Calculated properties

## Ni2AlTe [P4/nmm]
r2SCAN+rVV10 results
shear modulus: 26 GPa
elastic modulus: 67 GPa

## Ag2BeSnTe4 [I-4], temperature: 300
Boltzmann equation in PET-MAD, on a structure that the potential relaxed and DFT didn't results
Tr(κ_L)/3 at room temperature (BTE, ML interatomic potential): 2.77 W m⁻¹ K⁻¹
maximum directional lattice thermal conductivity κ_lat at room temperature (BTE with MLIP force constants): 2.81 W m⁻¹ K⁻¹
lattice thermal conductivity along the least conductive direction at room temperature (BTE, machine-learned potential): 2.69 W m⁻¹ K⁻¹
highest-to-lowest directional ratio of lattice thermal conductivity κ_l at room temperature obtained by solving the BTE with a machine learning potential (MLP): 1.05
direction-averaged LTC in the isotopically pure limit at room temperature (MLP-based phonon BTE): 2.79 W m⁻¹ K⁻¹
average phonon broadening relative to mode frequency at room temperature from the BTE with a machine-learning force field: 2.24 %

## LuInO3 [R-3]
DFT-r2SCAN results
calculated density: 8.51 g cm⁻³
decomposition energy ΔE_d (compound minus competing phases): 45 meV per atom
cohesive energy: 5.86 eV/atom
measured: LuInO3 (P63cm): density 8.3 g/cm³

## (111) MnFeCo2 surface [Fm-3m]
DFT-r2SCAN results
surface energy γ: 2.79 J/m²

## (103) La2MoO6 surface [I-42m]
DFT-r2SCAN results
E_vac − E_VBM: 6.65 eV

## AgCuIn2S4 [P2_1]
ensemble Monte Carlo (on r2SCAN's valleys corrected by HSE06) results
average electron velocity over the first 50 nm at 100 kV/cm: 3.24 10⁷ cm/s
drift velocity of electrons in an electric field of 100 kV/cm: 0.95 10⁷ cm/s

## NF3 [P2_13]
r2SCAN+rVV10, harmonic results
minimum optical phonon frequency at q = 0 (r2SCAN, imaginary given as negative): 22 cm^-1
maximum Γ-point phonon frequency ω_max (r²SCAN, no non-analytic term correction): 1051 cm^-1
minimum r2SCAN phonon frequency at cell-doubling zone-boundary points (negative if imaginary): 6 cm^-1
r2SCAN imaginary soft-mode frequency (most negative value, 0 if none): 0 cm^-1
maximum phonon frequency (r2SCAN): 1056 cm^-1
r2SCAN phonon frequency averaged over all modes: 390 cm^-1

## B4O3N2 [Cm]
DFT-HSE06 results
calculated direct band gap: 6.03 eV